W2Zr2S7Se [P3m1, No. 156]
functional: HSE06+D3(BJ)
electronic density of states near the Fermi level (within about 0.4 eV): 0.201 states/eV per atom

SnC7Si4 [P1]
functional: GFN1-xTB (tight binding)
electronic density of states near the Fermi level (within about 0.4 eV): 0.208 states/eV per atom
VRH shear modulus G: 32.74 GPa
Hill Young's modulus E_H: 89.81 GPa
Poisson's ratio ν_H in the Hill approximation: 0.372
longitudinal sound speed in the polycrystalline material: 6.924 km/s
isotropic aggregate V_S: 3.128 km/s

Pd2CuAgSn8 [I4/mmm, No. 139]
functional: revTPSS
electronic density of states near the Fermi level (within about 0.4 eV): 0.429 states/eV per atom

InGaAlSbP4 [Pm, No. 6]
functional: DFT (r2SCAN)
electronic density of states near the Fermi level (within about 0.4 eV): 0.123 states/eV per atom
maximum zone-centre vibrational frequency of the computational cell: 409.5 cm^-1

HfZrSnSe5Te [Cm, No. 8]
functional: rVV10
electronic density of states near the Fermi level (within about 0.4 eV): 0.295 states/eV per atom
VRH shear modulus G: 12.97 GPa
Hill Young's modulus E_H: 33.96 GPa
maximum zone-centre vibrational frequency of the computational cell: 220.8 cm^-1
E_mix (ref. Hf2SnSe5Te and Zr2SnSe5Te, both Cm): -0.659 meV/atom
Poisson's ratio ν_H in the Hill approximation: 0.309

MnFe [P4/mmm]
functional: DFT-LDA
electronic density of states near the Fermi level (within about 0.4 eV): 1.477 states/eV per atom
VRH shear modulus G: 171.4 GPa
Hill Young's modulus E_H: 440.4 GPa
Poisson's ratio ν_H in the Hill approximation: 0.285
longitudinal sound speed in the polycrystalline material: 7.801 km/s
isotropic aggregate V_S: 4.281 km/s

Ca2Y6Ga3Si [I4mm, No. 107]
functional: DFT (r2SCAN)
electronic density of states near the Fermi level (within about 0.4 eV): 0.776 states/eV per atom

AlB2-type calcium disilicide
functional: DFT-LDA
electronic density of states near the Fermi level (within about 0.4 eV): 0.483 states/eV per atom